compound, space group, case, method, remark, result
Al2Mo3O12, Pbcn, Mo on Al's site, r2SCAN with HSE06 band edges, -, charge-state transition level (0/1−) referenced to the VBM 4.82 eV; charge-state transition level (0/1−) under the CBM 0.46 eV; charge-state transition level (1−/2−) referenced to the VBM 5.24 eV; charge-state transition level (1−/2−) under the CBM 0.04 eV
alpha-quartz germanium dioxide, P3₁21, F–vacancy complex (F_{O}–V_{Ge}), DFT-r2SCAN, F_O–v_Ge can rearrange into a lower defect, charge-state transition level (0/1−) referenced to the VBM 2.08 eV
CdIn₂GeAs₄, I-42m, vacancy on the Cd sublattice, r2SCAN+rVV10 with HSE06 band edges, further charges may be stable, charge-state transition level (0/1−) referenced to the VBM 0.02 eV; charge-state transition level (0/1−) under the CBM 0.45 eV; charge-state transition level (1−/2−) referenced to the VBM 0.08 eV; charge-state transition level (1−/2−) under the CBM 0.38 eV
Ca₅(BO₃)₃F, Cm, "Li-for-Ca substitution, site 4b at 0.23 0.18 0.64", DFT-HSE06, further charges may be stable, charge-state transition level (0/1−) referenced to the VBM 0.80 eV; charge-state transition level (0/1−) under the CBM 5.24 eV
GaAlO₃, Pna2₁, "Cr-for-Ga substitution, site 4a at 0.18 0.15 0", DFT-HSE06, -, charge-state transition level (2+/1+) referenced to the VBM 0.59 eV; charge-state transition level (2+/1+) under the CBM 4.70 eV; charge-state transition level (1+/0) referenced to the VBM 2.20 eV; charge-state transition level (1+/0) under the CBM 3.09 eV; charge-state transition level (0/1−) referenced to the VBM 4.16 eV; charge-state transition level (0/1−) under the CBM 1.12 eV
Cu₂MgGeTe₄, I-42m, Cu-on-Mg antisite defect, DD-RSH-CAM, -, charge-state transition level (0/1−) referenced to the VBM 0.05 eV; charge-state transition level (0/1−) under the CBM 1.05 eV
Rb₄ThMo₄O₁₆, C2/c, interstitial H atom, DFT-HSE06, -, charge-state transition level (1+/0) referenced to the VBM 4.14 eV; charge-state transition level (1+/0) under the CBM 1.01 eV
CuAu-ordered InGaP2, P-4m2, Sn on In's site, r2SCAN with HSE06 band edges, -, charge-state transition level (1+/0) referenced to the VBM 1.74 eV; charge-state transition level (1+/0) under the CBM 0.01 eV
alpha-Al2O3, R-3c, Cl on O's site next to Si on Al's site, PBE0, -, charge-state transition level (2+/0) referenced to the VBM 6.47 eV; charge-state transition level (0/1−) referenced to the VBM 7.59 eV
cubic potassium antimonide, Fm-3m, Se-for-Sb substitution, r2SCAN+rVV10 with HSE06 band edges, -, charge-state transition level (1+/0) referenced to the VBM 1.46 eV; charge-state transition level (1+/0) under the CBM 0.01 eV
Rb₂YScTe₄, P2/m, Mg-for-Y substitution, r2SCAN+rVV10 with HSE06 band edges, further charges may be stable, charge-state transition level (0/1−) referenced to the VBM 0.15 eV; charge-state transition level (0/1−) under the CBM 1.61 eV
alpha-gallium nitride, -, B–In complex (B_{Ga}–In_{Ga}), DFT-HSE06, -, charge-state transition level (1+/0) referenced to the VBM 0.12 eV; charge-state transition level (1+/0) under the CBM 3.08 eV
Zn₂GaPN₄, I-4, "Eu-for-Zn substitution, site 2c at 0 0.5 0.25", r2SCAN with HSE06 band edges, -, charge-state transition level (1+/0) referenced to the VBM 1.88 eV; charge-state transition level (1+/0) under the CBM 2.00 eV
Mg₂HgS₃, Fdd2, "vacancy on the S sublattice, site 16b at 0.01 0.08 0.88", r2SCAN with HSE06 band edges, further charges may be stable, charge-state transition level (2+/0) referenced to the VBM 1.35 eV; charge-state transition level (2+/0) under the CBM 1.40 eV; charge-state transition level (0/2−) referenced to the VBM 2.58 eV; charge-state transition level (0/2−) under the CBM 0.17 eV
GeSiS₃, P2₁/c, Si self-interstitial, DFT-HSE06, -, charge-state transition level (0/1−) referenced to the VBM 2.21 eV; charge-state transition level (0/1−) under the CBM 0.69 eV; charge-state transition level (1−/2−) referenced to the VBM 2.56 eV; charge-state transition level (1−/2−) under the CBM 0.33 eV
InGa3N4, Cm, In vacancy, r2SCAN with HSE06 band edges, further charges may be stable, charge-state transition level (1−/2−) referenced to the VBM 1.80 eV; charge-state transition level (1−/2−) under the CBM 0.39 eV
Zn3WN4, Pmn21, "N vacancy, site 2a at 0 0.14 0.62", DFT-HSE06, further charges may be stable, charge-state transition level (2+/1+) referenced to the VBM 0.49 eV; charge-state transition level (2+/1+) under the CBM 3.35 eV; charge-state transition level (1+/0) referenced to the VBM 2.43 eV; charge-state transition level (1+/0) under the CBM 1.41 eV; charge-state transition level (0/1−) referenced to the VBM 2.79 eV; charge-state transition level (0/1−) under the CBM 1.05 eV
Ca₅SeS₄, C2/m, interstitial H atom, DFT-HSE06, -, charge-state transition level (1+/1−) referenced to the VBM 2.05 eV; charge-state transition level (1+/1−) under the CBM 1.19 eV
MgCd7O8, P3m1, interstitial Mg, r2SCAN with HSE06 band edges, further charges may be stable, charge-state transition level (2+/1+) referenced to the VBM 1.38 eV; charge-state transition level (2+/1+) under the CBM 0.08 eV; charge-state transition level (1+/0) referenced to the VBM 1.44 eV; charge-state transition level (1+/0) under the CBM 0.02 eV
m-hafnium oxide, -, Lu–F complex (Lu_{Hf}–Fᵢ), DFT-HSE06, the host may rearrange around Lu_Hf–F_i(-1); Lu_Hf–F_i can rearrange into a lower defect, charge-state transition level (1−/2−) referenced to the VBM 1.62 eV; charge-state transition level (1−/2−) under the CBM 4.06 eV
norsethite barium magnesium carbonate, R-3c, Mg self-interstitial, r2SCAN with HSE06 band edges, further charges may be stable, charge-state transition level (2+/1+) referenced to the VBM 3.69 eV; charge-state transition level (2+/1+) under the CBM 2.59 eV; charge-state transition level (1+/0) referenced to the VBM 3.94 eV; charge-state transition level (1+/0) under the CBM 2.34 eV
GeSi₂As₃, C2/m, "Te-for-As substitution, site 4i at 0.04 0 0.33", DFT-HSE06, -, charge-state transition level (1+/0) referenced to the VBM 1.21 eV; charge-state transition level (1+/0) under the CBM 0.04 eV
Hg₃ZnS₄, P-43m, La-for-Hg substitution, DFT-HSE06, -, charge-state transition level (1+/0) referenced to the VBM 1.04 eV; charge-state transition level (1+/0) under the CBM 0.00 eV
Bi₁₄Mo₅O₃₆, C2, "Sn-for-Bi substitution, site 4c at 0.24 0.0 0.81", r2SCAN with HSE06 band edges, -, charge-state transition level (1+/1−) referenced to the VBM 2.04 eV; charge-state transition level (1+/1−) under the CBM 1.60 eV